Task: estimate the harmonic transition-state theory on optB88-vdW//rev-vdW-DF2 result for the reaction AlCpI2* → AlI2* + (Cp)* on Al-terminated θ-CuAl2(001) (remark: the same calculation in rev-vdW-DF2 missed its lab check on barriers).
Answer: log₁₀(k_−1/s⁻¹), reverse step, per site with θ = 1 for each reacting adsorbate, T = 300 °C 7.0 and log10 γ at 300 °C, γ = reaction probability per gas-surface collision 0.0

Task: estimate the RPBE on rescaled PBEsol geometries result for the ledge along [1̄21̄0] characteristic of vicinal planes tilted towards (0001) from the (101̄1) face of hexagonal ruthenium (space group P6₃/mmc) ((101̄2) vicinal slab, no reconstruction, step height 1 layer, terrace width 6.0 Å, short first interlayer spacing on the terrace, second-lowest-energy step-edge termination (PBEsol), minimum coordination number 7 at Ru) (remark: the same calculation in r2SCAN+rVV10 missed its lab check; depends on the convention for the terraces' area, here their perpendicular projection).
Answer: energy to form one repeat length of step edge 388 meV and formation energy per unit length of step edge 142.4 meV/Å

Q: What does r2SCAN on HSE06 geometries give for Nᵢ in monoclinic gallium(III) oxide (charge +2, spin 1/2, about C1 symmetry, nucleus: O with 1 N at 1.35 Å and 2 Ga at 2.00 to 2.21 Å, 1.35 Å from the atom with the most spin) (remark: in a test radical the isotropic part was over 25% off the all-electron value)?
A: The a_iso(¹⁷O) is -28.7 MHz and the anisotropic part b of the ¹⁷O hyperfine interaction (A∥ = a_iso + 2b) is -26.1 MHz.

Task: estimate the detailed balance with unit sticking on r2SCAN+rVV10//rev-vdW-DF2 result for surface-bound CO₂ on IrSi (011) in the b < a < c axis setting, Si-terminated (remark: the same calculation in rev-vdW-DF2 missed its lab check on binding energies).
Answer: lg(k_des/s⁻¹) at T = 200 °C 3.6, lg(k_des/s⁻¹) at T = 300 °C 5.8 and lg(k_des/s⁻¹) at T = 400 °C 7.3